Simulation summary

Vanadium at the S position in RbTlS₂O₈ in R32 (substitution level 1/8) was studied in HSE06 (remark: doubtful: the run may have ended in a false, metastable or unconverged electronic or spin state), where its calculated maximum bandgap in the neighbourhood of the Fermi energy equals 3.549 eV, its calculated energy gap between occupied and unoccupied states equals 0.000 eV and its largest local magnetic moment (spin contribution) equals 0.352 μ_B.
Within HSE06, thenardite-type cadmium orthosilicate is found to have a calculated maximum bandgap in the neighbourhood of the Fermi energy of 3.210 eV and a calculated energy gap between occupied and unoccupied states of 3.210 eV.
Within PBEsol, the (010) surface of OsBiSe in P21/c (16.0 Å film) (remark: doubtful: the gap is so narrow that the bands may be crossed or inverted) is found to have a calculated E_gap of 0.12 eV.
In substituting for Zn (site 2 of 5) in Y2AuZn7 in C222 (1 in 21) was studied in HSE06, where its average DOS within approximately ±0.4 eV of the Fermi level equals 0.428 states/eV per atom.
The (001) facet of calcium nickel silicide (CaNi₄Si₆) in I4̄2m (thickness t = 8.4 Å) was studied in PBEsol, where its E_vac − EF equals 4.55 eV.
Within HSE06, a neutral Ga-on-Al antisite (GaAl) in indium gallium aluminum nitride (InGaAl₂N₄) in I4̄2m (32-atom supercell, referenced to the pure elements) (remark: doubtful: it includes the strain energy of another functional's geometry) is found to have a defect formation energy of 1.84 eV.
zinc aluminum tin nitride (ZnAl₂SnN₄) in Pm was studied in PET-OMat-S (machine-learned potential), where its volume per atom equals 12.2 Å³ per atom.
intermetallic ZrTi₂In₅ in I4/mmm was studied in PBEsol, where its second-order elastic constant C33 equals 158.7 GPa, its second-order elastic constant C44 equals 65.78 GPa, its VRH Poisson's ratio equals 0.254, its polycrystalline P-wave velocity equals 4.690 km/s, its transverse sound velocity vt of the polycrystalline aggregate equals 2.695 km/s and its θD^el equals 328.1 K.
A (100)-oriented film of strontium indium aluminum telluride (SrInAlTe₄) (~12 Å thick, indexed on the ordered crystal's axes, outermost Te replaced by Se) was studied in HSE06, where its calculated E_gap equals 1.93 eV.
Within PBEsol, the (010) surface of In2Ga3P4As in Cm (4.0 Å film) is found to have an IP of 5.42 eV.
A neutral vacant La site (VLa) (site 4 of 4) in intermetallic MgLa₉Sn₂ in P4/mmm (24-atom supercell, referenced to the pure elements) was studied in HSE06 (remark: doubtful: it includes the strain energy of another functional's geometry), where its defect formation energy equals 1.20 eV.
the (0001) intermetallic Nb₂W₅ surface in R3̄m (thickness t = 19.3 Å) was studied in optB88-vdW (remark: doubtful: it includes the strain energy of another functional's geometry), where its surface formation energy equals 3.57 J/m2.